Computed values

## 2H-MoS2 in P63/mmc, C on S's site next to Re on Mo's site, 2H polytype, at the measured lattice, charge 0, Cs symmetry
RPBE results
carbon–rhenium bond distance in the defect center: 2.027 Å